DFT results

compound  space group  case  method  remark  result  experiment
tetragonal Pb4Fe3O8I  No. 123  at 3 GPa  PBEsol+DMFT  -  calculated band gap 1.75 eV  -
monoclinic HfZrSe4  No. 10  -  PET-OMat-S (machine-learned potential)  doubtful: it includes the strain energy of another functional's geometry  formation energy -1.34 eV per atom  -
tetragonal Ag3CuS2  No. 88  -  LDA  doubtful: it includes the strain energy of another functional's geometry  formation energy -0.06 eV per atom  -
monoclinic K2YAsO4  No. 10  -  SCAN+rVV10  doubtful  electron effective mass 0.54 electron masses  -
tetragonal BaMn2PSb  No. 107  spins alternating (100) planes  MVS  -  magnetic moment 0.00 μB per atom  -
WCoPt6  Fmmm  on the lattice of WCoNi6  HISS  -  calculated band gap 0.00 eV  -
orthorhombic Nb3PbC  No. 63  on the lattice of Nb3SnC  r²SCAN  -  density of states within about 0.2 eV of the Fermi level 0.568 states/eV per atom  -
orthorhombic Mg4La2NdPd4  No. 71  -  MACE-MPA-0 (machine-learned potential)  -  shear modulus (Hill average) 19.23 GPa; Young's modulus (Hill average) 52.01 GPa; Poisson's ratio (Hill average) 0.352; longitudinal speed of sound in a polycrystal 3.683 km/s; transverse speed of sound in a polycrystal 1.758 km/s; elastic Debye temperature 207.2 K  -
trigonal Sr2Ni3  No. 164  -  r²SCAN  -  elastic constant C33 56.11 GPa; elastic constant C44 4.91 GPa; Poisson's ratio (Hill average) 0.305  -
tetragonal MgZrF6  No. 123  -  r2SCAN+SOC  -  formation energy -3.69 eV per atom  -
trigonal HfZr3Sb2P2  No. 156  -  LDA  -  density of states within about 0.2 eV of the Fermi level 0.250 states/eV per atom  -
triclinic C28H30O2S2  No. 2  at 2 GPa  rVV10  doubtful: the cell isn't fully relaxed  lowest optical phonon at the zone centre (negative if imaginary) 45.49 cm⁻¹  -
Pt2Se3  R-3m  -  r2SCAN+D3(BJ)  -  lattice constant a 3.739 Å; lattice constant c 49.89 Å; density 10.35 g/cm³; mean distance to the nearest neighbour 2.483 Å; shortest distance from Se to its first shell of neighbours 2.437 Å; longest distance from Se to its first shell of neighbours 2.519 Å  -
triclinic Y2Al3InN6  No. 1  -  TASK  -  calculated band gap 3.42 eV  -
cubic NbCu3  No. 221  on the lattice of NbRu3  GGA-PBEsol  -  mean distance to the nearest neighbour 2.723 Å; mean distance from the Cu site to its 12 nearest neighbours 2.723 Å  -
monoclinic Ba2SOCl2  No. 5  -  LDA  doubtful  hole mass (harmonic mean over directions) 2.323 m_e  -
trigonal VZrS2Se2  No. 164  at 1 GPa  rev-vdW-DF2  -  magnetic moment 0.16 μB per atom  -
monoclinic MnCo6  No. 12  -  PBEsol+DMFT  -  largest lasting moment of a d shell in the paramagnet 1.308 μB; largest instantaneous moment of a d shell 2.436 μB; mass enhancement of the quasiparticles 1.970  -
rhombohedral Ti2V2C3  No. 160  -  GGA-PBEsol  -  formation energy -0.66 eV per atom  -
cubic PbSrAsSbO6  No. 216  -  WC  -  electron effective mass 0.25 electron masses  -
orthorhombic CaMgTa4O10  No. 38  -  HSE  -  calculated band gap 0.77 eV  -
monoclinic Mg2Sb2O7  No. 12  -  optB88-vdW  -  volume 14.1 Å³ per atom  -
orthorhombic ZrV2N  No. 65  at 5 GPa  PBEsol+DMFT  -  largest lasting moment of a d shell in the paramagnet 0.254 μB; largest instantaneous moment of a d shell 1.838 μB; mass enhancement of the quasiparticles 1.262  -
trigonal CuSiF6  No. 163  -  r²SCAN  -  density 4.073 g/cm³; mean distance to the nearest neighbour 1.737 Å; lattice constant a 4.701 Å; lattice constant c 8.762 Å; mean distance from the Si site to its 6 nearest neighbours 1.696 Å  -
L12 TiIr3  No. 221  at 4 GPa  MS-B86bl  -  density of states within about 0.2 eV of the Fermi level 0.647 states/eV per atom; mean Fermi velocity 4.921 10⁵ m/s  -
Pb5MgSe3Te3  P3m1  -3% biaxial strain in the (11-20) plane  r²SCAN  -  energy relative to the unstrained cell 14.69 meV/atom; mean in-plane stress, positive in tension -2.695 GPa  -
D019 Ti3Al  -  +0.5% biaxial strain in the (11-20) plane  EAM (force field)  -  energy relative to the unstrained cell 0.589 meV/atom; mean in-plane stress, positive in tension 1.097 GPa  -
orthorhombic FeB  No. 62  spins up-down-up-down  r²SCAN  -  magnetic moment 0.00 μB per atom  FeB (Pnma): saturation moment per atom 0.56 μB (extrapolated to 0 K)
GaAlP2  P3m1  -2% biaxial strain in the (0001) plane  GGA-PBEsol  -  lattice constant a 3.769 Å; lattice constant c 6.393 Å; density 3.349 g/cm³; mean distance to the nearest neighbour 2.330 Å; shortest distance from Ga to its first shell of neighbours 2.329 Å; longest distance from Ga to its first shell of neighbours 2.355 Å  -
triclinic PtNb2S6  No. 2  P-1 order  BEEF-vdW  doubtful: it includes the strain energy of another functional's geometry  formation energy -0.76 eV per atom  -
cubic CeIr3B  No. 221  -1.6% biaxial strain in the (001) plane  r²SCAN  -  density of states within about 0.2 eV of the Fermi level 1.077 states/eV per atom; spin polarisation near the Fermi level 74.26 %; largest spin moment on one atom 0.381 μB  -
RbKLiP  P21/m  -  HSE  doubtful  hole mass (harmonic mean over directions) 3.904 m_e  -